Formula; Case; Functional; Remark; Result
a free-standing (111) film of 5 cation layers cut from non-polar orthorhombic (Pbcn) Hf0.5Zr0.5O2; indexed on a 4.9 × 5.7 × 5.2 Å cell, Hf and Zr in alternate planes, at -1.5% biaxial strain, bare; r²SCAN+rVV10; "not checked against measurements; it may have no barrier to the lower form; only metastable"; "spacing between cation layers 1 and 2 (counted from the polarization's positive face) 2.863 Å; spacing between cation layers 2 and 3 (counted from the polarization's positive face) 2.907 Å; spacing between cation layers 3 and 4 (counted from the polarization's positive face) 2.983 Å; spacing between cation layers 4 and 5 (counted from the polarization's positive face) 3.129 Å"
the reaction SiH3Cl* → SiH2Cl* + H* on Ni/Si-terminated NiSi(111) precovered with 2.6 PF3 per nm²; 1.16 nm² cell; harmonic transition-state theory on rev-vdW-DF2; this method missed its lab check on clean surfaces' barriers; "log10 of the backward rate constant in s⁻¹ (300 °C, per site at unit coverages) -2.9; log10 of the reaction probability per collision from the gas (300 °C, if the layer doesn't block it) -4.7"
a-InZnO (In:Zn = 1:2); "Zn atom (bonded to 4 O; 3.19 Å from the defect) at an O vacancy (charge +2; the missing O was bonded to 2 In and 1 Zn; nearest metals In at 2.1 Å, Zn at 2.2 Å, In at 2.3 Å, Zn at 2.6 Å and Zn at 3.2 Å)"; LAK on r²SCAN geometries; "such values missed their lab check; a learned potential made the glass"; quadrupole coupling C_Q of ⁶⁷Zn -21.7 MHz
Cl-for-O substitution in amorphous In-Zn oxide with 1 In to every 5 Zn; -; DD-PBE0; "a learned potential made the glass; not checked against measurements; the sites that gave a value needn't be typical"; "standard deviation over sites of the reaction energy of filling the O vacancy (from ½Cl2, charge 0 when empty and +1 when filled, Fermi level at the conduction band minimum) 0.29 eV; standard deviation over sites of the reaction energy of filling the O vacancy (from ½Cl2, charge +2 when empty and +1 when filled, Fermi level at the conduction band minimum) 0.39 eV"